formula  case  functional  remark  result
gas-phase reaction AlEt → Al + Et  -  a collision-limit estimate on r²SCAN-D4//PBE0-D3(BJ)  not checked against measurements  upper-limit estimate of log10(k$_{∞}$ / s⁻¹) at T = 200 °C -10.3; upper-limit estimate of log10(k$_{∞}$ / s⁻¹) at T = 300 °C -5.6; upper-limit estimate of log10(k$_{∞}$ / s⁻¹) at T = 400 °C -2.3
gas-phase reaction RuBr2 → RuBr + Br  -  a collision-limit estimate on ωB97M-V//PBE0-D3(BJ)  not checked against measurements; unsure, as CCSD(T) disagrees; spin-orbit coupling is treated only roughly  upper-limit estimate of log10(k$_{∞}$ / s⁻¹) at T = 200 °C -18.1; upper-limit estimate of log10(k$_{∞}$ / s⁻¹) at T = 300 °C -12.1; upper-limit estimate of log10(k$_{∞}$ / s⁻¹) at T = 400 °C -7.8
gas-phase reaction ZnCl(OEt) → ZnCl + OEt  -  a collision-limit estimate on CCSD(T)//PBE0-D3(BJ)  not checked against measurements  upper-limit estimate of log10(k$_{∞}$ / s⁻¹) at T = 200 °C -21.9; upper-limit estimate of log10(k$_{∞}$ / s⁻¹) at T = 300 °C -14.8; upper-limit estimate of log10(k$_{∞}$ / s⁻¹) at T = 400 °C -9.9
gas-phase reaction MoCl5(NMe2) → MoCl5 + NMe2  -  a collision-limit estimate on r²SCAN-D4//PBE0-D3(BJ)  not checked against measurements; the program warned about an electronic state  upper-limit estimate of log10(k$_{∞}$ / s⁻¹) at T = 200 °C 3.0; upper-limit estimate of log10(k$_{∞}$ / s⁻¹) at T = 300 °C 5.8; upper-limit estimate of log10(k$_{∞}$ / s⁻¹) at T = 400 °C 7.9
gas-phase reaction BH2(nPr) → BH2 + nPr  -  a collision-limit estimate on CCSD(T)//PBE0-D3(BJ)  not checked against measurements  upper-limit estimate of log10(k$_{∞}$ / s⁻¹) at T = 200 °C -28.0; upper-limit estimate of log10(k$_{∞}$ / s⁻¹) at T = 300 °C -19.9; upper-limit estimate of log10(k$_{∞}$ / s⁻¹) at T = 400 °C -14.2
gas-phase reaction ZrCl(OMe)3 → Zr(OMe)3 + Cl  -  a collision-limit estimate on r²SCAN-D4//PBE0-D3(BJ)  not checked against measurements  upper-limit estimate of log10(k$_{∞}$ / s⁻¹) at T = 200 °C -37.5; upper-limit estimate of log10(k$_{∞}$ / s⁻¹) at T = 300 °C -27.8; upper-limit estimate of log10(k$_{∞}$ / s⁻¹) at T = 400 °C -21.0
gas-phase reaction SiH3Br → SiH2Br + H  -  a collision-limit estimate on ωB97M-V//PBE0-D3(BJ)  not checked against measurements  upper-limit estimate of log10(k$_{∞}$ / s⁻¹) at T = 200 °C -25.0; upper-limit estimate of log10(k$_{∞}$ / s⁻¹) at T = 300 °C -17.6; upper-limit estimate of log10(k$_{∞}$ / s⁻¹) at T = 400 °C -12.4
the gas-phase reaction SbF2 → SbF + F  -  a collision-limit estimate on ωB97M-V//PBE0-D3(BJ)  not checked against measurements  upper-limit estimate of log10(k$_{∞}$ / s⁻¹) at T = 200 °C -32.9; upper-limit estimate of log10(k$_{∞}$ / s⁻¹) at T = 300 °C -24.4; upper-limit estimate of log10(k$_{∞}$ / s⁻¹) at T = 400 °C -18.4
the gas-phase reaction B(iBu)3 → B(iBu)2 + iBu  -  a collision-limit estimate on ωB97M-V//PBE0-D3(BJ)  not checked against measurements  upper-limit estimate of log10(k$_{∞}$ / s⁻¹) at T = 200 °C -25.4; upper-limit estimate of log10(k$_{∞}$ / s⁻¹) at T = 300 °C -17.1; upper-limit estimate of log10(k$_{∞}$ / s⁻¹) at T = 400 °C -11.3
gas-phase reaction Cu(hfac)(NH3) → Cu(hfac) + NH3  hfac: hexafluoroacetylacetonato  a collision-limit estimate on ωB97M-V//PBE0-D3(BJ)  not checked against measurements  upper-limit estimate of log10(k$_{∞}$ / s⁻¹) at T = 200 °C 2.3; upper-limit estimate of log10(k$_{∞}$ / s⁻¹) at T = 300 °C 4.9; upper-limit estimate of log10(k$_{∞}$ / s⁻¹) at T = 400 °C 6.7
gas-phase reaction Sc(iPrCp)3 → Sc(iPrCp)2 + iPrCp  -  a collision-limit estimate on ωB97M(2)//PBE0-D3(BJ)  not checked against measurements  upper-limit estimate of log10(k$_{∞}$ / s⁻¹) at T = 200 °C -13.2; upper-limit estimate of log10(k$_{∞}$ / s⁻¹) at T = 300 °C -7.0; upper-limit estimate of log10(k$_{∞}$ / s⁻¹) at T = 400 °C -2.6
the gas-phase reaction GaCl2(Me-amd) → GaCl2 + Me-amd  Me-amd: N,N'-dimethylacetamidinato  a collision-limit estimate on ωB97M-V//PBE0-D3(BJ)  not checked against measurements; unsure, as CCSD(T) disagrees  upper-limit estimate of log10(k$_{∞}$ / s⁻¹) at T = 200 °C -24.7; upper-limit estimate of log10(k$_{∞}$ / s⁻¹) at T = 300 °C -17.0; upper-limit estimate of log10(k$_{∞}$ / s⁻¹) at T = 400 °C -11.5
gas-phase reaction [ZnMe(OH)]2 → 2 ZnMe(OH)  -  a collision-limit estimate on r²SCAN-D4//PBE0-D3(BJ)  not checked against measurements  upper-limit estimate of log10(k$_{∞}$ / s⁻¹) at T = 200 °C 2.9; upper-limit estimate of log10(k$_{∞}$ / s⁻¹) at T = 300 °C 5.5; upper-limit estimate of log10(k$_{∞}$ / s⁻¹) at T = 400 °C 7.4
gas-phase reaction InH3(NCMe) → InH3 + MeCN  NCMe: acetonitrile  a collision-limit estimate on CCSD(T)//PBE0-D3(BJ)  not checked against measurements  upper-limit estimate of log10(k$_{∞}$ / s⁻¹) at T = 200 °C 10.1; upper-limit estimate of log10(k$_{∞}$ / s⁻¹) at T = 300 °C 11.1; upper-limit estimate of log10(k$_{∞}$ / s⁻¹) at T = 400 °C 11.8
gas-phase reaction GaMe2(OiPr) → GaMe2 + OiPr  -  a collision-limit estimate on CCSD(T)//PBE0-D3(BJ)  not checked against measurements  upper-limit estimate of log10(k$_{∞}$ / s⁻¹) at T = 200 °C -26.9; upper-limit estimate of log10(k$_{∞}$ / s⁻¹) at T = 300 °C -18.8; upper-limit estimate of log10(k$_{∞}$ / s⁻¹) at T = 400 °C -13.2
gas-phase reaction NbF4(NEt2) → NbF4 + NEt2  -  a collision-limit estimate on PBE0-D3(BJ)  not checked against measurements  upper-limit estimate of log10(k$_{∞}$ / s⁻¹) at T = 200 °C -12.1; upper-limit estimate of log10(k$_{∞}$ / s⁻¹) at T = 300 °C -6.5; upper-limit estimate of log10(k$_{∞}$ / s⁻¹) at T = 400 °C -2.6
gas-phase reaction Pt(EtCp)2 → Pt(EtCp) + EtCp  -  a collision-limit estimate on r²SCAN-D4//PBE0-D3(BJ)  not checked against measurements  upper-limit estimate of log10(k$_{∞}$ / s⁻¹) at T = 200 °C -12.4; upper-limit estimate of log10(k$_{∞}$ / s⁻¹) at T = 300 °C -6.5; upper-limit estimate of log10(k$_{∞}$ / s⁻¹) at T = 400 °C -2.3
gas-phase reaction Mo(PF3)6 → Mo(PF3)5 + PF3  -  a collision-limit estimate on ωB97M(2)//PBE0-D3(BJ)  not checked against measurements  upper-limit estimate of log10(k$_{∞}$ / s⁻¹) at T = 200 °C -0.4; upper-limit estimate of log10(k$_{∞}$ / s⁻¹) at T = 300 °C 3.3; upper-limit estimate of log10(k$_{∞}$ / s⁻¹) at T = 400 °C 5.9
gas-phase reaction SbCl2(NHMe) → SbCl2 + NHMe  -  a collision-limit estimate on CCSD(T)//PBE0-D3(BJ)  not checked against measurements  upper-limit estimate of log10(k$_{∞}$ / s⁻¹) at T = 200 °C -10.0; upper-limit estimate of log10(k$_{∞}$ / s⁻¹) at T = 300 °C -5.0; upper-limit estimate of log10(k$_{∞}$ / s⁻¹) at T = 400 °C -1.5
gas-phase reaction CrO2Et2 → CrO2Et + Et  -  a collision-limit estimate on PBE0-D3(BJ)  not checked against measurements  upper-limit estimate of log10(k$_{∞}$ / s⁻¹) at T = 200 °C 1.0; upper-limit estimate of log10(k$_{∞}$ / s⁻¹) at T = 300 °C 4.3; upper-limit estimate of log10(k$_{∞}$ / s⁻¹) at T = 400 °C 6.7
gas-phase reaction [ZnHEt]2 → 2 ZnHEt  -  a collision-limit estimate on r²SCAN-D4//PBE0-D3(BJ)  not checked against measurements  upper-limit estimate of log10(k$_{∞}$ / s⁻¹) at T = 200 °C 12.4
gas-phase reaction WF5(NH2) → WF5 + NH2  -  a collision-limit estimate on ωB97M(2)//PBE0-D3(BJ)  not checked against measurements  upper-limit estimate of log10(k$_{∞}$ / s⁻¹) at T = 200 °C -17.7; upper-limit estimate of log10(k$_{∞}$ / s⁻¹) at T = 300 °C -11.3; upper-limit estimate of log10(k$_{∞}$ / s⁻¹) at T = 400 °C -6.8
gas-phase reaction [Ca(OiPr)2]2 → 2 Ca(OiPr)2  -  a collision-limit estimate on ωB97M(2)//PBE0-D3(BJ)  not checked against measurements  upper-limit estimate of log10(k$_{∞}$ / s⁻¹) at T = 200 °C -5.5; upper-limit estimate of log10(k$_{∞}$ / s⁻¹) at T = 300 °C -0.7; upper-limit estimate of log10(k$_{∞}$ / s⁻¹) at T = 400 °C 2.7
gas-phase reaction VCl3(NMe2) → VCl3 + NMe2  -  a collision-limit estimate on ωB97M(2)//PBE0-D3(BJ)  not checked against measurements  upper-limit estimate of log10(k$_{∞}$ / s⁻¹) at T = 200 °C -13.6; upper-limit estimate of log10(k$_{∞}$ / s⁻¹) at T = 300 °C -7.9; upper-limit estimate of log10(k$_{∞}$ / s⁻¹) at T = 400 °C -3.9
gas-phase reaction IrCl(cod) → Ir(cod) + Cl  cod: 1,5-cyclooctadiene  a collision-limit estimate on CCSD(T)//PBE0-D3(BJ)  not checked against measurements  upper-limit estimate of log10(k$_{∞}$ / s⁻¹) at T = 200 °C -32.6; upper-limit estimate of log10(k$_{∞}$ / s⁻¹) at T = 300 °C -23.9; upper-limit estimate of log10(k$_{∞}$ / s⁻¹) at T = 400 °C -17.8
gas-phase reaction SiMe3(OAc) → SiMe3 + OAc  -  a collision-limit estimate on r²SCAN-D4//PBE0-D3(BJ)  not checked against measurements  upper-limit estimate of log10(k$_{∞}$ / s⁻¹) at T = 200 °C -31.7; upper-limit estimate of log10(k$_{∞}$ / s⁻¹) at T = 300 °C -22.8; upper-limit estimate of log10(k$_{∞}$ / s⁻¹) at T = 400 °C -16.5
the gas-phase reaction ZnMePh → ZnMe + Ph  -  a collision-limit estimate on ωB97M(2)//PBE0-D3(BJ)  not checked against measurements  upper-limit estimate of log10(k$_{∞}$ / s⁻¹) at T = 200 °C -20.6; upper-limit estimate of log10(k$_{∞}$ / s⁻¹) at T = 300 °C -13.7; upper-limit estimate of log10(k$_{∞}$ / s⁻¹) at T = 400 °C -8.9
gas-phase reaction LaMeCl2 → LaCl2 + Me  -  a collision-limit estimate on ωB97M(2)//PBE0-D3(BJ)  not checked against measurements  upper-limit estimate of log10(k$_{∞}$ / s⁻¹) at T = 200 °C -13.2; upper-limit estimate of log10(k$_{∞}$ / s⁻¹) at T = 300 °C -7.9; upper-limit estimate of log10(k$_{∞}$ / s⁻¹) at T = 400 °C -4.2
gas-phase reaction [Y(NHMe)3]2 → 2 Y(NHMe)3  -  a collision-limit estimate on ωB97M(2)//PBE0-D3(BJ)  not checked against measurements  upper-limit estimate of log10(k$_{∞}$ / s⁻¹) at T = 200 °C -8.6; upper-limit estimate of log10(k$_{∞}$ / s⁻¹) at T = 300 °C -3.7; upper-limit estimate of log10(k$_{∞}$ / s⁻¹) at T = 400 °C -0.3
gas-phase reaction Sn(iPr)(NMe2)3 → Sn(iPr)(NMe2)2 + NMe2  -  a collision-limit estimate on r²SCAN-D4//PBE0-D3(BJ)  not checked against measurements  upper-limit estimate of log10(k$_{∞}$ / s⁻¹) at T = 200 °C -1.6; upper-limit estimate of log10(k$_{∞}$ / s⁻¹) at T = 300 °C 2.2; upper-limit estimate of log10(k$_{∞}$ / s⁻¹) at T = 400 °C 5.0
gas-phase reaction Si(CH2tBu)(NMe2)3 → Si(NMe2)3 + CH2tBu  -  a collision-limit estimate on r²SCAN-D4//PBE0-D3(BJ)  not checked against measurements  upper-limit estimate of log10(k$_{∞}$ / s⁻¹) at T = 200 °C -14.2; upper-limit estimate of log10(k$_{∞}$ / s⁻¹) at T = 300 °C -7.9; upper-limit estimate of log10(k$_{∞}$ / s⁻¹) at T = 400 °C -3.5
gas-phase reaction [GaPh3]2 → 2 GaPh3  -  a collision-limit estimate on r²SCAN-D4//PBE0-D3(BJ)  not checked against measurements; the dimer is a loose pair; at the collision or kT/h limit  upper-limit estimate of log10(k$_{∞}$ / s⁻¹) at T = 200 °C 13.0